Calculated properties

rev-vdW-DF2//r2SCAN+rVV10 gives the reaction HF(g) → HF(surface, split or whole) on reconstructed hydroxylated tetragonal SrTiO3(001), SrO-terminated, with OH bridging two Sr and lattice OH, after adsorbing 3.3 HF per nm² (1.21 nm² surface cell) (remark: not checked against measurements) a mean reaction energy (from zero up to this coverage) of -1.59 eV and a mean reaction energy (from 1.7 per nm² up to this coverage) of -1.53 eV.
rev-vdW-DF2//r2SCAN+rVV10 predicts that the reaction NH3(g) → N(surface) + 3/2 H2(g) on initially bare Nb(110), after adsorbing 4.3 N per nm² (0.92 nm² cell) (remark: r2SCAN+rVV10 missed its lab check) has a mean reaction energy (from zero up to this coverage) of -1.93 eV.
RPBE//r2SCAN+rVV10 predicts that the reaction HI(g) → I(surface) + 1/2 H2(g) on bare Ru(0001) following iodine adsorption, 4.0 × 10¹⁴ cm⁻² I added (0.76 nm² surface cell) (remark: r2SCAN+rVV10 missed its lab check) has a mean reaction energy (from zero up to this coverage) of -1.82 eV.
rev-vdW-DF2//r2SCAN+rVV10 predicts that the reaction H(surface) + HI(g) → I(surface) + H2(g) on H-terminated 4H-SiC(000-1) (one H per top C) with 1.0 H per nm² replaced by I (0.98 nm² surface cell) (remark: r2SCAN+rVV10 missed its lab check on metals; on the hexagonally stacked one of this polytype's two terraces) has a mean reaction energy (from zero up to this coverage) of 0.19 eV.
rev-vdW-DF2//r2SCAN+rVV10 predicts that the reaction 1/2 H2(g) → H(surface) on bare Co(0001) following hydrogen adsorption, 28.5 × 10¹⁴ cm⁻² H added (0.63 nm² surface cell) (remark: r2SCAN+rVV10 missed its lab check; a lower structure may exist; its electronic state is in doubt) has a mean reaction energy (from zero up to this coverage) of -0.27 eV and a mean reaction energy (from 19.0 per nm² up to this coverage) of 0.13 eV.
RPBE//r2SCAN+rVV10 gives the reaction 1/2 F2(g) → F(surface) on Ir(111), with a quarter layer of O in fcc hollows (2×2), after adsorbing 15.7 F per nm² (1.02 nm² cell) (remark: r2SCAN+rVV10 missed its lab check; a rebuilt layer, which a real surface needn't reach) a mean reaction energy (from zero up to this coverage) of -1.75 eV and a mean reaction energy (from 11.8 per nm² up to this coverage) of -1.52 eV.
rev-vdW-DF2//r2SCAN+rVV10 predicts that the reaction HBr(g) → HBr(surface, split or whole) on initially bare GaN(10-10) surface at HBr coverage of 6.1 nm⁻² (0.99 nm² surface cell) (remark: not checked against measurements) has a mean reaction energy (from zero up to this coverage) of -2.73 eV and a mean reaction energy (from 4.1 per nm² up to this coverage) of -2.00 eV.
HSE06//r2SCAN+rVV10 gives the reaction O(g) → O(surface) on H-terminated Ge(100)-(2×1) (one H on each dimer atom) after adsorption of 12.5 O per nm² (1.28 nm² surface cell) (remark: r2SCAN+rVV10 missed its lab check on metals; a rebuilt layer, which a real surface needn't reach) a mean reaction energy (from zero up to this coverage) of -5.33 eV.
rev-vdW-DF2//r2SCAN+rVV10 predicts that the reaction OH(surface) + 1/2 Cl2(g) → Cl(surface) + 1/2 O2(g) + 1/2 H2(g) on α-quartz SiO2(10-10) with 7.6 vicinal silanols per nm², after replacing 7.6 OH per nm² by Cl (1.31 nm² surface cell) (remark: not checked against measurements) has a mean reaction energy (from zero up to this coverage) of 1.97 eV.
rev-vdW-DF2//r2SCAN+rVV10 predicts that the reaction 1/2 Cl2(g) → Cl(surface) on initially bare Rh(111), after adsorbing 16.1 Cl per nm² (0.75 nm² cell) (remark: r2SCAN+rVV10 missed its lab check; a rebuilt layer, which a real surface needn't reach; r2SCAN+rVV10's magnetism here may be an artefact) has a mean reaction energy (from zero up to this coverage) of -1.20 eV and a mean reaction energy (from 12.1 per nm² up to this coverage) of -0.62 eV.
rev-vdW-DF2//r2SCAN+rVV10 predicts that the reaction 1/2 H2(g) → H(surface) on initially bare β-Si3N4(10-10), after adsorbing 3.0 H per nm² (1.32 nm² cell) (remark: not checked against measurements; a rebuilt layer, which a real surface needn't reach) has a mean reaction energy (from zero up to this coverage) of -1.56 eV and a mean reaction energy (from 1.5 per nm² up to this coverage) of -1.61 eV.
RPA@PBEsol//r2SCAN+rVV10 predicts that the reaction HF(g) → HF(surface, split or whole) on structurally rearranged, initially clean (001) face of monoclinic ZrO2 that has adsorbed 0.9 HF molecules per square nanometer (1.07 nm² surface cell) (remark: not checked against measurements) has a mean reaction energy (from zero up to this coverage) of -2.45 eV.
rev-vdW-DF2//r2SCAN+rVV10 gives the reaction Cl(g) → Cl(surface) on W(110), with half a layer of O in threefold hollows (2×1), after adsorbing 3.5 Cl per nm² (1.13 nm² cell) (remark: r2SCAN+rVV10 missed its lab check) a mean reaction energy (from zero up to this coverage) of -3.79 eV.
r2SCAN+rVV10 predicts that the reaction S(g) → S(surface) on TiN(100) slab, initially bare, with S surface coverage of 1.4 atoms per square nanometre (0.71 nm² surface cell) (remark: not checked against measurements; a rebuilt layer, which a real surface needn't reach) has a mean reaction energy (from zero up to this coverage) of -4.20 eV.
RPBE//r2SCAN+rVV10 predicts that the reaction HF(g) → F(surface) + 1/2 H2(g) on initially bare Ag(111), after adsorbing 3.5 F per nm² (0.86 nm² cell) (remark: r2SCAN+rVV10 missed its lab check) has a mean reaction energy (from zero up to this coverage) of 0.48 eV.
HSE06//r2SCAN+rVV10 gives the reaction H(surface) + 1/2 Br2(g) → Br(surface) + 1/2 H2(g) on diamond(100)-(2×1), with one H on each dimer atom, after replacing 15.8 H per nm² by Br (1.01 nm² surface cell) (remark: r2SCAN+rVV10 missed its lab check on metals; a rebuilt layer, which a real surface needn't reach) a mean reaction energy (from zero up to this coverage) of 2.00 eV.
RPBE//r2SCAN+rVV10 predicts that the reaction S(g) → S(surface) on bare Al(100) following sulfur adsorption, 0.8 × 10¹⁴ cm⁻² S added (1.27 nm² surface cell) (remark: r2SCAN+rVV10 missed its lab check) has a mean reaction energy (from zero up to this coverage) of -4.40 eV.
RPBE//r2SCAN+rVV10 gives the reaction 1/2 F2(g) → F(surface) on HfN(100) slab, initially bare, with F surface coverage of 14.7 atoms per square nanometre (0.81 nm² surface cell) (remark: not checked against measurements; a rebuilt layer, which a real surface needn't reach; r2SCAN+rVV10's magnetism here may be an artefact) a mean reaction energy (from zero up to this coverage) of -4.39 eV and a mean reaction energy (from 9.8 per nm² up to this coverage) of -3.80 eV.
RPBE//r2SCAN+rVV10 predicts that the reaction 1/2 Br2(g) → Br(surface) on bare Mo(211) following bromine adsorption, 1.0 × 10¹⁴ cm⁻² Br added (0.97 nm² surface cell) (remark: r2SCAN+rVV10 missed its lab check; r2SCAN+rVV10's magnetism here may be an artefact) has a mean reaction energy (from zero up to this coverage) of -2.65 eV.
r2SCAN+rVV10 gives the reaction H(surface) + 1/2 I2(g) → I(surface) + 1/2 H2(g) on H-terminated Si(110) (one H per top Si atom) with 2.4 H per nm² replaced by I (1.25 nm² surface cell) (remark: this method missed its lab check on metals) a mean reaction energy (from zero up to this coverage) of -0.94 eV.
RPA@PBEsol//r2SCAN+rVV10 gives the reaction O(surface) + 2 HF(g) → 2 F(surface) + H2O(g) on initially bare rutile SnO2(110), after replacing 0.8 O per nm² by 2 F each (1.29 nm² cell) (remark: not checked against measurements; sensitive to the slab's thickness) a mean reaction energy (from zero up to this coverage) of -1.86 eV.
RPBE//r2SCAN+rVV10 predicts that the reaction HBr(g) → HBr(surface, split or whole) on structurally rearranged, initially clean (001) face of monoclinic HfO2 that has adsorbed 8.5 HBr molecules per square nanometer (1.05 nm² surface cell) (remark: not checked against measurements; a rebuilt layer, which a real surface needn't reach) has a mean reaction energy (from zero up to this coverage) of -0.76 eV and a mean reaction energy (from 5.7 per nm² up to this coverage) of -0.47 eV.
r2SCAN+rVV10 gives the reaction N(surface) + H2O(g) + 1/2 H2(g) → O(surface) + NH3(g) on O-substituted NbN(100) (7.7 N per nm² replaced, starting from the bare surface) (0.78 nm² surface cell) (remark: not checked against measurements; a rebuilt layer, which a real surface needn't reach) a mean reaction energy (from zero up to this coverage) of -0.47 eV and a mean reaction energy (from 5.2 per nm² up to this coverage) of -0.44 eV.
HSE06//r2SCAN+rVV10 predicts that the reaction HCl(g) → Cl(surface) + 1/2 H2(g) on InP(110) slab, initially bare, with Cl surface coverage of 10.9 atoms per square nanometre (1.47 nm² surface cell) (remark: r2SCAN+rVV10 missed its lab check on metals; a rebuilt layer, which a real surface needn't reach) has a mean reaction energy (from zero up to this coverage) of -0.52 eV.